1. diamond cubic Si, point defect Nb(i), charge 0, spin 1/2, about C3v symmetry, nucleus: Nb with 10 Si at 2.45 to 2.81 Å, part of the defect and with the most spin: HSE06 (remark: not checked against measurements; sensitive to the k-mesh) nuclear quadrupole coupling constant for niobium-93 -19.6 MHz, EFG asymmetry parameter η 0.00